Simulation summary

Ta₂SiGe (Cmmm) by PET-OMat-S (machine-learned potential) → V/N 16.5 A^3/atom